At the r2SCANh level, Mg8Hg3BeS12 (space group P1) shows a magnetization M of 0.00 Bohr magnetons per atom.